First-principles data

Compound; Space group; Case; Method; Result
monoclinic K₂NpSbSe₄; P2/m; antimony-121 Mössbauer spectra; r2SCAN+rVV10; "isomer shift against InSb (Sb) -8.27 mm/s; quadrupole coupling (Sb) 1.38 mm/s; field gradient Vzz (Sb) -3.16 ×10²¹ V/m²; field gradient's asymmetry (Sb) 0.79"
triclinic C₁₈H₃₄MnN₄O₁₄; P1̄; -; r2SCAN+rVV10; Curie Weiss temperature -0.16 K
C10H20CuN2O4; P1; -; r2SCAN+rVV10; formation energy -0.4 eV per atom
monoclinic Ta₂CoP; P2₁/m; -; r²SCAN; "states at Fermi level with spin-orbit coupling 0.48 per eV per atom; cohesive energy with spin-orbit coupling 6.43 eV/atom"